| Crystal | Case | Theory | Remark | Result |
|---|---|---|---|---|
| amorphous HfO$_2$ surface with an OH density of 6.7 nm⁻² | reaction [C4H9S]* + GaMe3 → Me* + [C4H9S]GaMe2 (GaMe3 = trimethylgallium) at a full inhibitor layer of butanethiol (bound by BuSH + OH* → C4H9S* + H2O; 3.3 per nm²), less one molecule per cell,, in-plane cell area 1.19 nm², pressure of the gas 10 Pa | transition-state theory on HSE06-D3(BJ)//r2SCAN+rVV10 | not checked against measurements; no saddle was found; one patch of a glass that a learned potential made; the products lie above the transition state; with estimated vibrations | log10 of the net rate per site in s⁻¹ at 150 °C, ignoring competing reactions -18.0; log10 of the net rate per site in s⁻¹ at 250 °C, ignoring competing reactions -13.4; log10 of the net rate per site in s⁻¹ at 350 °C, ignoring competing reactions -10.3 |
| methylated amorphous SiO$_2$ with 2.8 Si-CH$_3$/nm² and 1.4 OH/nm² (model of SiOCH) | bis(acetylacetonato)dicarbonylruthenium adsorbed on a full inhibitor layer of acetic acid (bound by AcOH + OH* → C2H3O2* + H2O; 0.7 per nm²), surface cell area 1.45 nm² | r2SCAN+rVV10 | not checked against measurements; crowded by its periodic images; one patch of a glass that a learned potential made; the slab may have a lower form | adsorption energy for molecular (undissociated) adsorption, negative if favorable -0.95 eV |
| W(110)-(2×1)-O (0.5 ML, threefold hollow sites) | reaction Mo(CO)6 → Mo(CO)5* + CO*, surface cell area 1.13 nm² | RPBE//r2SCAN+rVV10 | not checked against measurements | ΔE, separated reactants → adsorbed products, annealed surface 1.03 eV |
| TiN(111), with a full layer of O in the places of the next N, and H on one O in three, carrying the product of O-H* + Ru(EtCp)2 → O-Ru(EtCp)* + EtCpH | H2 adsorbed, surface cell area 0.93 nm² | RPBE//r2SCAN+rVV10 | not checked against measurements; the precursor's own reaction is doubtful; the reference surface relaxed to a lower form | adsorption energy for molecular (undissociated) adsorption, negative if favorable 0.00 eV |
| clean (0001) facet of Ru | reaction Ru(acac)3 → Ru(acac)2* + acac* (Ru(acac)3 = tris(acetylacetonato)ruthenium), surface cell area 1.57 nm² | RPBE//r2SCAN+rVV10 | not checked against measurements | E(adsorbed products) − E(separated reactants) 0.52 eV |
| clean (111) facet of Cu | reaction Hf(MeCp)2Me2 → Hf(MeCp)2Me* + Me* (Hf(MeCp)2Me2 = dimethylbis(methylcyclopentadienyl)hafnium) at a full inhibitor layer of butanethiol (bound by BuSH → C4H9S* + ½ H2; 6.1 per nm²), less one molecule per cell,, surface cell area 1.48 nm² | r2SCAN+rVV10 | not checked against measurements; a higher saddle may lie on the way; a surface atom is drawn up, over an unknown barrier; from a constrained structure, not a true saddle; its electronic state is in doubt; the inhibitors move aside, over an unknown barrier | E$_{TS}$ − E(separated reactants) 2.80 eV; E$_a$ from the adsorbed state 3.47 eV; transition-state energy difference between the inhibited and uninhibited surfaces (inhibited − uninhibited, each at its best site) 3.27 eV |
| clean (0001) facet of Co | reaction [C2H3O2]* + CoCp2 → C5H5* + [C2H3O2]Co(C5H5)* (CoCp2 = bis(cyclopentadienyl)cobalt) at a full inhibitor layer of acetic acid (bound by AcOH → C2H3O2* + ½ H2; 6.8 per nm²), in-plane cell area 1.47 nm², pressure of the gas 10 Pa | transition-state theory on optB88-vdW//r2SCAN+rVV10 | not checked against measurements; a structure isn't fully relaxed; from a constrained structure, not a true saddle; its electronic state is in doubt; the final products' energy is unknown; with estimated vibrations | log10 of the net rate per site in s⁻¹ at 150 °C, ignoring competing reactions -41.3; log10 of the net rate per site in s⁻¹ at 250 °C, ignoring competing reactions -33.6; log10 of the net rate per site in s⁻¹ at 350 °C, ignoring competing reactions -28.4 |
| amorphous Si3N4 with 4.3 NH2 and 4.3 NH per nm², carrying the product of Ru(PhEt)(Et-chd) → Ru(PhEt)* + Et-chd | reaction Ru(PhEt)* + H2 → Ru(PhEt)(H2) (which leaves the surface, with the co-reactant's H-H bond parted), surface cell area 1.16 nm² | optB88-vdW//r2SCAN+rVV10 | not checked against measurements; a higher saddle may lie on the way; a lower path may exist; a spin crossing wasn't calculated; includes a rearrangement of the surface; its edge-sharing tetrahedra may be unusually reactive; its electronic state is in doubt; one patch of a glass that a learned potential made; the precursor's own reaction is doubtful; the reference surface relaxed to a lower form; the slab has a lower form; the surface rearranged as it relaxed | E$_a$ from the adsorbed state 0.37 eV |